According to r2SCAN meta-GGA, Rh3CoRu4 (space group P2/m) has a density of 11.98 g/cm³, a ⟨d_NN⟩ of 2.643 Å, a lattice parameter along the a axis of 4.612 Å, a lattice constant b of 2.668 Å, a c of 8.838 Å and a lattice parameter β (conventional cell) of 100.2 degrees.
According to DFT (PBEsol), the point defect Ga(Sb)[0] (next to 4 In) in In4Ga2As3Sb3 (space group Pm) (24-atom supercell, referenced to the pure elements) has an E_f of 0.9 eV.
According to HISS, TiTaWMo (space group F-43m) has a N(E) within ~0.4 eV of E_F of 0.984 states/eV per atom.
At the DFT-LDA level, the (001) face of Sc2TiO5 (space group Cmcm) (5.0-Å-thick slab) shows a computed direct gap E_g,dir of 3.146 eV.
At the DFT (PBEsol) level, K4InBrCl4 (space group Cm) shows a V/N of 31 A^3/atom.
At the DFT-LDA level, a 2D form of Sb2Se2S (remark: doubtful) shows a VBM depth below vacuum of 5.6 eV.
According to HSE06 hybrid DFT, the (001) face of Y6Ru5Ag (space group Immm) (14.3-Å-thick slab) has a computed band gap E_g of 0.0 eV.
According to HSE06 hybrid DFT, a thin film exposing the (10-10) face of Ti6SnSb2 (~12 Å thick, indexed on the ordered crystal's axes) has a computed band gap E_g of 0.0 eV.
At the HSE06 hybrid DFT level, the (110) face of LiZrRhPb (space group F-43m) (11.5-Å-thick slab) shows a computed direct gap E_g,dir of 0.213 eV.
At the SCAN+rVV10 level, Cd2Zn2SeTe3 (space group P-4m2) shows a computed largest eigenvalue gap in the neighborhood of the Fermi level of 1.009 eV and a computed E_gap (HOMO-LUMO) of 1.009 eV.
At the rVV10 level, Hf2VSnSe8 (space group P2/m) (remark: not the ground state; doubtful: the cells may differ in a second way, such as a distortion that only some of them made, so their differences needn't come from the stated change) shows a computed band gap E_g of 0.0 eV.
According to DFT (PBEsol), the (110) surface of NbNiAl2 (space group P4/mmm) (8.0 Å film) has a N(E) within ~0.2 eV of E_F of 0.542 states/eV per atom.
At the HSEsol level, the (100) face of K3F2Br (space group Immm) (10.7-Å-thick slab) shows an EA of 1.0 eV.
At the r²SCANh level, V substituting for Te (site 1 of 3) in α-As2Te3 (space group C2/m) (5.56% V) (remark: doubtful: the k-mesh, or the interpolation on it, may be too coarse) shows a computed largest eigenvalue gap in the neighborhood of the Fermi level of 0.394 eV and a computed E_gap (HOMO-LUMO) of 0.394 eV. In experiments on undoped As2Te3 (C2/m), the band gap is 1.0 eV (298 K).
At the HSE06 hybrid DFT level, K3AgAu2As2 (space group C2/m) shows a mean bond length at the Au site for 2-fold coordination of 2.506 Å and a mean bond length at the Ag site for 2-fold coordination of 2.555 Å.
According to optB86b-vdW, the (100) face of MgHgS2 (space group Pna2_1) (14.2-Å-thick slab) (remark: doubtful: it includes the strain energy of another functional's geometry) has a surface energy γ of 0.5 J/m².
At the HSE06 hybrid DFT level, the (001) face of KGaSe2 (space group C2/c) (21.4-Å-thick slab) shows a computed direct gap E_g,dir of 3.407 eV.
According to PET-OMat-S (machine-learned potential), Nb3WC4 (space group Fmm2) has an enthalpy of formation of -0.2 eV/atom.
According to r²SCAN+D3(BJ), a 2D form of TaMo4S10 (space group Cm) (2 monolayers) has a ⟨d_NN⟩ of 2.404 Å, a thickness between the outermost atoms of 9.184 Å and a mean spacing of neighbouring layers of 6.046 Å.
According to PBEsol+DMFT, the (100) surface of Ni2SnSb (space group Pbcm) (7.9 Å film) has a highest long-lived on-site d-electron moment in the paramagnetic (PM) phase of 0.100 μB, a maximum short-time (τ = 0) d-shell moment of 0.974 μB and a quasiparticle mass enhancement of 1.270.
At the DFT (PBEsol) level, Hf4CuZn (space group P4/mcc) shows a N(E) within ~0.4 eV of E_F of 1.116 states/eV per atom.
According to r2SCAN meta-GGA, Ge2SbTe4 (space group C2/m) has a lattice parameter along the a axis of 16.19 Å, a lattice constant b of 4.099 Å, a c of 7.254 Å, a density of 5.974 g/cm³, a ⟨d_NN⟩ of 2.922 Å and a lattice parameter β (conventional cell) of 116.1 degrees. Measurements on Ge2SbTe4 (amorphous) find a density of 5.9 g/cm³ (film, X-ray reflectometry).
According to r²SCAN+SOC, the (101) face of CaLa2Pd2 (space group P4/mbm) (12.7-Å-thick slab) (remark: doubtful: it includes the strain energy of another functional's geometry) has a surface energy γ of 1.0 J/m².
According to DFT (PBEsol), the (100) face of Ca2Al3 (space group Fdd2) (7.6-Å-thick slab) has a N(E) within ~0.2 eV of E_F of 0.715 states/eV per atom.
According to DFT (PBEsol), Zr3Ti3SiAs2 (space group P-62m) (remark: without LO-TO splitting) has an ω_max(Γ) of 454 1/cm.
At the r2SCAN meta-GGA level, the point defect Sn(Al) in MnFe2Al (space group I4/mmm) (1/8 substitution) (remark: doubtful: the moment doesn't fit the electron count, so bands are partly filled on this k-mesh) shows a net μ_spin per cell of 23.28 μB and a highest spin magnetic moment among all atomic sites of 3.417 μB.
According to DFT-LDA, the (100) face of Sr4Bi2O (space group I4mm) (12.4-Å-thick slab) (remark: doubtful: it includes the strain energy of another functional's geometry) has a surface energy γ of 0.9 J/m².
At the DD-r²SCANH level, Mg4CdZn3O8 (space group P3m1) shows a computed largest eigenvalue gap in the neighborhood of the Fermi level of 3.408 eV and a computed E_gap (HOMO-LUMO) of 3.408 eV.
According to HSE06 hybrid DFT, TiMnO4 (space group P2/c) (remark: not the ground state) has a shortest nearest-neighbor distance of 1.883 Å.
According to HISS, the (001) face of LaCo4B4 (space group P4_2/n) (3.8-Å-thick slab) has a N(E) within ~0.2 eV of E_F of 0.353 states/eV per atom.
At the DFT (PBEsol) level, Y3Pd2 (space group P4/mbm) shows a wavenumber of the lowest-lying optical phonon at the Brillouin zone centre (negative if imaginary) of 60.71 1/cm.
At the DFT (PBEsol) level, the (100) surface of Ga2STe2 (space group Imm2) (6.2 Å film) shows an EA of 4.3 eV.